According to r2SCAN, Zn6Ga5Al intermetallic (No. 12) has a 46 component of the elastic stiffness tensor in Voigt notation of -11.3 GPa. According to r2SCAN+rVV10, GaSeS (No. 1) has a 11 component of the elastic stiffness tensor in Voigt notation of 98.6 GPa, a 12 component of the elastic stiffness tensor in Voigt notation of 7.5 GPa, a 13 component of the elastic stiffness tensor in Voigt notation of 18.8 GPa, a 22 component of the elastic stiffness tensor in Voigt notation of 57.1 GPa, a 23 component of the elastic stiffness tensor in Voigt notation of 17.7 GPa and a 33 component of the elastic stiffness tensor in Voigt notation of 64.3 GPa.